Calculated properties

fcc Cu Σ13 (431)[-111] symmetric tilt GB with F at the boundary, boundary loaded with 1.02 solute atoms per nm²; RPBE (remark: the same calculation in r2SCAN missed its lab check); segregation energy from its most stable site in bulk Cu (negative if bound) (most stable site) -1.13 eV